{"compound": "SnSi5C2", "space_group": "Cm", "method": "RPBE", "electronic density of states near the Fermi level (within about 0.2 eV) [states/eV per atom]": 0.074}
{"compound": "AlCuCo", "space_group": "#74", "system": "under an applied pressure of 8 GPa", "method": "DFT-PBEsol", "electronic density of states near the Fermi level (within about 0.2 eV) [states/eV per atom]": 0.598, "DOS spin polarization near EF [%]": -33.20, "maximum spin magnetic moment on a single atom [Bohr magnetons]": 0.946}
{"compound": "VNb₂Hf₂C₅", "space_group": "#160", "system": "under an applied pressure of 3 GPa", "method": "DFT-PBE", "electronic density of states near the Fermi level (within about 0.2 eV) [states/eV per atom]": 0.334}
{"compound": "MoTi₃Si₄", "space_group": "#47", "system": "biaxially strained by -0.75% in the (010) plane", "method": "vdW-DF-cx", "electronic density of states near the Fermi level (within about 0.2 eV) [states/eV per atom]": 0.606}
{"compound": "TaHf₂C₂N", "space_group": "#164", "method": "DFT-PBE", "electronic density of states near the Fermi level (within about 0.2 eV) [states/eV per atom]": 0.248}
{"compound": "AlGaHf₂", "space_group": "#65", "system": "biaxially strained by +2% in the (010) plane", "method": "DFT (LDA)", "electronic density of states near the Fermi level (within about 0.2 eV) [states/eV per atom]": 0.717, "ΔE vs. the undeformed cell [meV/atom]": 7.371, "average in-plane normal stress (+ tensile, − compressive) [GPa]": 3.507}
{"compound": "alpha-WC", "method": "rSCAN", "electronic density of states near the Fermi level (within about 0.2 eV) [states/eV per atom]": 0.129}
{"compound": "Sn₃Ge₅", "space_group": "#156", "system": "+2.25% uniaxial deformation along [112̄0]", "method": "DFT-PBEsol", "electronic density of states near the Fermi level (within about 0.2 eV) [states/eV per atom]": 0.153, "ΔE vs. the undeformed cell [meV/atom]": 2.464, "uniaxial stress (tension positive) [GPa]": 1.444}
{"compound": "HfTaC", "space_group": "#156", "method": "DFT-r2SCAN", "electronic density of states near the Fermi level (within about 0.2 eV) [states/eV per atom]": 0.845, "mean carrier speed at the Fermi energy [10⁵ m/s]": 3.242}
{"compound": "NiNb", "space_group": "#129", "system": "under an applied pressure of 7.5 GPa", "method": "DFT (LDA)", "electronic density of states near the Fermi level (within about 0.2 eV) [states/eV per atom]": 0.734, "mean carrier speed at the Fermi energy [10⁵ m/s]": 3.649}
{"compound": "B2 AlCo", "system": "(001) biaxial strain, ε∥ = +2%, ε⊥ = 0", "method": "WC", "electronic density of states near the Fermi level (within about 0.2 eV) [states/eV per atom]": 0.477, "mean carrier speed at the Fermi energy [10⁵ m/s]": 2.692}
{"compound": "L10 GaMn", "system": "biaxially strained by +1.5% in the (001) plane", "method": "DFT (LDA)", "electronic density of states near the Fermi level (within about 0.2 eV) [states/eV per atom]": 0.485, "mean carrier speed at the Fermi energy [10⁵ m/s]": 4.958, "DOS spin polarization near EF [%]": -29.63, "maximum spin magnetic moment on a single atom [Bohr magnetons]": 2.657}
{"compound": "AlTi", "space_group": "#187", "method": "DFT-PBEsol", "electronic density of states near the Fermi level (within about 0.2 eV) [states/eV per atom]": 1.284, "mean carrier speed at the Fermi energy [10⁵ m/s]": 2.908}
{"compound": "PdPtIr₂Si₄", "space_group": "#6", "system": "biaxially strained by -0.8% in the (001) plane", "method": "DFT-PBEsol", "electronic density of states near the Fermi level (within about 0.2 eV) [states/eV per atom]": 0.172, "ΔE vs. the undeformed cell [meV/atom]": 2.176, "average in-plane normal stress (+ tensile, − compressive) [GPa]": -2.930}
{"compound": "B2 AuMg", "method": "DFT-PBE", "electronic density of states near the Fermi level (within about 0.2 eV) [states/eV per atom]": 0.281, "mean carrier speed at the Fermi energy [10⁵ m/s]": 13.45}
{"compound": "HfTiN2", "space_group": "C2/m", "system": "+0.8% biaxial strain in the (001) plane", "method": "r2SCAN+rVV10", "electronic density of states near the Fermi level (within about 0.2 eV) [states/eV per atom]": 0.401}
{"compound": "ScBe₅", "space_group": "#191", "system": "biaxially strained by -1.5% in the (0001) plane", "method": "TPSS", "electronic density of states near the Fermi level (within about 0.2 eV) [states/eV per atom]": 0.279}
{"compound": "IrNiGeSi", "space_group": "Pm", "method": "rev-vdW-DF2", "electronic density of states near the Fermi level (within about 0.2 eV) [states/eV per atom]": 0.355}
{"compound": "Al₂CuNi", "space_group": "#123", "system": "biaxially strained by -1% in the (001) plane", "method": "DFT-PBE", "electronic density of states near the Fermi level (within about 0.2 eV) [states/eV per atom]": 0.221, "ΔE vs. the undeformed cell [meV/atom]": 1.331, "average in-plane normal stress (+ tensile, − compressive) [GPa]": -1.444}
{"compound": "CTe₃S", "space_group": "#8", "method": "DFT (LDA)", "electronic density of states near the Fermi level (within about 0.2 eV) [states/eV per atom]": 0.260}
{"compound": "Li2InSn", "space_group": "P63/mmc", "system": "at 2 GPa", "method": "DFT-PBE", "electronic density of states near the Fermi level (within about 0.2 eV) [states/eV per atom]": 0.499}
{"compound": "GaInNSb", "space_group": "#156", "system": "biaxially strained by +0.5% in the (0001) plane", "method": "DFT (LDA)", "electronic density of states near the Fermi level (within about 0.2 eV) [states/eV per atom]": 0.210}
{"compound": "Ni₂Ge₃", "space_group": "#164", "method": "DFT-r2SCAN", "electronic density of states near the Fermi level (within about 0.2 eV) [states/eV per atom]": 0.529}
{"compound": "ZrHfN₂", "space_group": "#123", "system": "-1% uniaxial deformation along [110]", "method": "DFT-PBE", "electronic density of states near the Fermi level (within about 0.2 eV) [states/eV per atom]": 0.318, "mean carrier speed at the Fermi energy [10⁵ m/s]": 9.820, "ΔE vs. the undeformed cell [meV/atom]": 2.085, "uniaxial stress (tension positive) [GPa]": -5.402}